First-principles data

compound  case  functional  remark  specific resistance added to the clean boundary's [fΩ m²]  specific resistance [fΩ m²]  mean electron reflection probability [%]  Landauer conductance per area [×10¹⁵ S/m²]
interstitial carbon at the Σ3 (112)[1-10] symmetric tilt grain boundary in NiAl with the CsCl structure  segregant areal density 2.49 nm^-2  LAK + Landauer transport  the same calculation in r2SCAN missed its lab check on pure metals' clean boundaries  0.215  0.520  35.2  0.6767
P at the Σ3 CSL twist boundary on the (110) plane of bcc Mo  substitutional solute on the Mo site, 1.19 atoms nm⁻²  r2SCAN + Landauer transport  this method missed its lab check on pure metals' clean boundaries; may not be converged  0.179  0.939  52.1  0.5546
RuAl (CsCl-type) Σ7(321)[-111] STGB with S substituted for Ru  segregant areal density 3.0 nm^-2  LAK + Landauer transport  the same calculation in r2SCAN missed its lab check on pure metals' clean boundaries; may not be converged  0.64  1.82  71.3  0.3910
Ni at the Σ5 (310)[001] symmetric tilt grain boundary in fcc Cu  substituting for Cu, 4.95 solute atoms per nm²  LAK + Landauer transport  the same calculation in r2SCAN missed its lab check on pure metals' clean boundaries; the solute hardly binds there; the solute's site lies off the boundary plane  0.096  0.254  22.4  0.8855
fcc Rh Σ9 (221)[1-10] symmetrical tilt grain boundary containing N  interstitial, 2.31 solute atoms/nm²  PBEsol + Landauer transport  the same calculation in r2SCAN missed its lab check on pure metals' clean boundaries; may not be converged  0.067  0.474  51.5  1.087
L1_2-Al3Sc Σ5(310)[001] STGB with interstitial B  segregant areal density 1.89 nm^-2  LAK + Landauer transport  the same calculation in r2SCAN missed its lab check on pure metals' clean boundaries; may not be converged  0.27  2.08  54.5  0.2623
sulfur substituted for silicon at the (101) twin boundary in MnP-structured NiSi  segregant areal density 1.98 nm^-2  PBEsol + Landauer transport  the same calculation in r2SCAN missed its lab check on pure metals' clean boundaries; a lower structure may exist; may not be converged  -0.17  1.44  47.7  0.3309
Ta solutes at the symmetric Σ11 (113)[1-10] tilt boundary in fcc Ir  substitutional solute on the Ir site, 1.17 atoms nm⁻²  PBEsol + Landauer transport  the same calculation in r2SCAN missed its lab check on pure metals' clean boundaries; may not be converged  0.072  0.351  41.8  1.194
Zn substituted for Si at the (011) twin boundary in TiSi2 (C54 structure)  0.88 nm⁻² solute, setting a < b < c  r2SCAN + Landauer transport  this method missed its lab check on pure metals' clean boundaries; may not be converged  0.144  0.971  37.3  0.3837
F at the (10-12)[1-210] symmetric tilt grain boundary in hcp Ru  substituting for Ru, 1.46 solute atoms per nm²  LAK + Landauer transport  the same calculation in r2SCAN missed its lab check on pure metals' clean boundaries  0.063  0.613  51.7  0.8439
θ-CuAl2 (101)[010] symmetric tilt grain boundary with Si replacing Al  segregant areal density 1.08 nm^-2  LAK + Landauer transport  the same calculation in r2SCAN missed its lab check on pure metals' clean boundaries; a lower structure of the clean boundary exists; may not be converged  0.035  0.712  40.5  0.5693
Ru substituting for Si at the Σ11 (113)[1-10] symmetric tilt grain boundary in fluorite CoSi2  2.13 solute atoms per nm²  PBEsol + Landauer transport  the same calculation in r2SCAN missed its lab check on pure metals' clean boundaries; may not be converged  -0.010  1.86  60.1  0.3229